C₁₀H₇ClO [Pna2₁, orthorhombic]
functional: hybrid DFT (HSE06)
theoretical smallest direct band-gap energy Eg,dir: 3.37 eV
theoretical E_gap with SO coupling: 3.37 eV

La₃Ti₃O₈Se₂ [P2₁/m, monoclinic]
functional: r2SCAN+U
theoretical smallest direct band-gap energy Eg,dir: 1.03 eV